First-principles data

[DFT (r2SCAN)] orthorhombic LaLi3 (Cmcm): calculated density = 2.57 g/cm^3, ΔE vs. competing phases = 87 meV/atom, cohesive energy of the solid = 2.08 eV atom⁻¹, electronic DOS g(E_F) = 0.74 per eV per atom
[r2SCAN+rVV10] rhombohedral P3NSe3 (R3): calculated density = 3.63 g/cm^3, ΔE vs. competing phases = 134 meV/atom, cohesive energy of the solid = 3.39 eV atom⁻¹
[DFT (r2SCAN)] hexagonal BeHfB (P-6m2): calculated density = 9.76 g/cm^3, cohesive energy of the solid = 6.11 eV atom⁻¹, electronic DOS g(E_F) = 0.30 per eV per atom
[r2SCAN+rVV10] tetragonal BaCsAs (P4/nmm): calculated density = 4.31 g/cm^3, ΔE vs. competing phases = 50 meV/atom, cohesive energy of the solid = 2.99 eV atom⁻¹
[DFT (r2SCAN)] tetragonal Au3Lu2K (P4/mmm): calculated density = 11.16 g/cm^3, ΔE vs. competing phases = 82 meV/atom, cohesive energy of the solid = 3.98 eV atom⁻¹, electronic DOS g(E_F) = 0.60 per eV per atom
[r2SCAN+D4] Bi2IBr (C2/m): calculated density = 6.82 g/cm^3, ΔE vs. competing phases = 11 meV/atom
[r2SCAN+rVV10] tetragonal SrKAs (P4/nmm): calculated density = 3.56 g/cm^3, cohesive energy of the solid = 2.90 eV atom⁻¹
[DFT (r2SCAN)] Na6OSBr2 (Fm-3m): calculated density = 2.50 g/cm^3, ΔE vs. competing phases = 66 meV/atom, cohesive energy of the solid = 2.95 eV atom⁻¹
[DFT (r2SCAN)] tetragonal LaLiF4 (I4_1/a): calculated density = 4.48 g/cm^3, ΔE vs. competing phases = 43 meV/atom, cohesive energy of the solid = 5.52 eV atom⁻¹
[r2SCAN+rVV10] scheelite-type MoCaO4 (I4_1/a): calculated density = 4.34 g/cm^3, ΔE vs. competing phases = -207 meV/atom, cohesive energy of the solid = 6.06 eV atom⁻¹ [lab value: density = 4.35 g/cm³ (tetragonal, 298 K)]
[DFT (PBEsol)] tetragonal Nb2NaRbO6 (P4mm): calculated density = 5.04 g/cm^3
[DFT (r2SCAN)] tetragonal Sn4YAs5 (I4/m): calculated density = 6.42 g/cm^3, ΔE vs. competing phases = 114 meV/atom, cohesive energy of the solid = 3.46 eV atom⁻¹, electronic DOS g(E_F) = 0.33 per eV per atom
[DFT (r2SCAN)] rhombohedral Bi3Sn3Sr2 (R-3m): calculated density = 7.87 g/cm^3, ΔE vs. competing phases = 121 meV/atom, cohesive energy of the solid = 2.93 eV atom⁻¹, electronic DOS g(E_F) = 0.44 per eV per atom
[r2SCAN+rVV10] tetragonal AgEuCl4 (I4_1/a): calculated density = 4.46 g/cm^3, ΔE vs. competing phases = 29 meV/atom, cohesive energy of the solid = 3.62 eV atom⁻¹, electronic DOS g(E_F) = 0.52 per eV per atom
[r2SCAN+rVV10] Tl4SnS3 (I4cm): calculated density = 7.96 g/cm^3, ΔE vs. competing phases = 48 meV/atom, cohesive energy of the solid = 3.16 eV atom⁻¹ [lab value: Tl4SnS3 (P4/ncc): density = 7.85 g/cm³ (directly measured density)]
[r2SCAN+rVV10] monoclinic ZnBr3Cl (C2/c): calculated density = 3.69 g/cm^3, ΔE vs. competing phases = 37 meV/atom, cohesive energy of the solid = 2.16 eV atom⁻¹